1. Ti₂NF₂Br [No. 47]: DFT (LDA) average DOS within approximately ±0.2 eV of the Fermi level 0.398 states/eV per atom